Within r2SCAN+rVV10, the reaction C2H2(g) → C2H2* (addition to dangling bonds; one C atom bonds to each site) at neighbouring atoms of two dimers in one row (bare Si and bare Si) on clean Si(001)-2×1 (2.36 nm² cell) is found to have a change in zero-point energy on adsorption, before reaction of 0.02 eV.